monoclinic Au8In2Sb (C2/m, #12) | SevenNet-0 (machine-learned potential) | cell volume per atom 20.7 Å³ per atom
tetragonal Li2MgZnF6 (P4/mmm, #123) | rev-vdW-DF2 | cell volume per atom 12.3 Å³ per atom